H/Si(100)-(2×1) (1 ML, one H per dimer atom), surface Si atom (bonded to H and 2 Si, and to N of the adsorbate; 0.1 Å above the adsorbate-free surface's top heavy atom) beside reacted Sn(NMe2)4 (split into C6H18N3Sn (on Si) and C2H6N (on Si)), coverage 0.85 per nm² / r2SCAN on r2SCAN+rVV10 geometries (remark: other products may be lower) / initial-state Bader charge of Si (no core hole): 1.46 e / Bader charge on core-ionised Si, counting the hole's positive charge: 0.36 e